Simulation summary

1. Nb3CN2 (Immm), [010]–[001] shear strain: +4.5%: rVV10 mean density of states in a window of roughly ±0.2 eV centred on EF 0.394 states/eV per atom
2. Zn5In2S8 (I-4m2), +1.6% uniaxial strain along [110], other dimensions held: r2SCAN calculated bandgap energy 1.96 eV [experiment: unstrained Zn5In2S8 (hexagonal): band gap = 2.84 eV]